Computed values

Crystal & Space group & Theory & Result \\
\hline
F$_6$In$_2$Zr & P$\bar{3}$m1 & DFT-r2SCAN & electron mass (in the ab plane) 0.54 m_e; electron mass (along c) 1.6 m_e \\
Cu2HfS3 & C2/m & r2SCAN shifted to the HSE06 gap & refractive index at long wavelengths 2.84; electronic permittivity 8.04; refractive index at 589 nm 3.31; birefringence at long wavelengths 0.097; birefringence at 589 nm 0.311; onset of direct absorption at 1 per μm 2.01 eV \\